First-principles data

Meep, on r²SCAN predicts that Sr<sub>3</sub>Cu<sub>2</sub>Sn<sub>7</sub> (space group Cmmm) has an extinction ratio of the wire grid at 193 nm of 9.5 dB and a 193 nm transmittance as a wire-grid polarizer of 25 %.

DFT-r2SCAN gives the (310) surface of Cs3MnBr5 (space group I4/mcm) a surface formation energy of 0.16 J/m^2.